First-principles data

Calculations on KCuAuBr6 (P1, #1) with r²SCAN+U+rVV10 yield a ΔE_hull of 73 meV/atom, a crystallographic density D_x of 4.59 g/cm^3 and a ΔH_f (incl. SOC) of -0.634 eV per atom.
With r²SCAN, we obtain for Pt6AgSb (Fm-3m, #225) a reflectance at 450 nm of 58 %, a reflectance at 550 nm of 61 %, a reflectance at 633 nm of 59 % and a reflectance at 650 nm of 60 %.
Calculations on Sn4TeSe4 (I4/m) with HSE yield a calculated band gap with SOC of 0.00 eV.
With r²SCAN with spin–orbit coupling, we obtain for C10H12Br2O4 (P21/c, #14) a VB spin splitting of 0.00 meV, a spin-splitting parameter α of the valence band of 0.00 eV Å, a SOC-induced conduction-band spin splitting of 0.00 meV and a spin-splitting coefficient α for conduction electrons of 0.00 eV Å.
With r²SCAN, we obtain for Ca4Pu3TiN8 (R-3m) a calculated band gap in the semiconducting spin channel of 1.48 eV.
Calculations on LiSrLa7Co2O16 (P1, #1) with r²SCAN+U yield a ΔE_f of -3.06 eV per atom.
Calculations on TiGa3 (Pm-3m) with r²SCAN yield a V_zz(Ti) of 0.00 ×10²¹ V/m², a V_zz(Ga) of 6.18 ×10²¹ V/m², an asymmetry parameter of the electric field gradient at Ga of 0.00, a magnitude of the Ga quadrupole coupling constant of 25.6 MHz and a highest Ga NQR frequency of 12.8 MHz.
Calculations on MgRh4In3 (I4/mmm, #139) with r²SCAN yield an ε_2^inter(3 eV) of 11 and an ε_2^inter(5 eV) of 8.2.